DFT results

tetragonal Mg$_{6}$ZnGa in I4/mmm, Li$_{\mathrm{Ga}}$ defect, 1 in 5 by r2SCAN -> change in cell volume per atom -0.011 %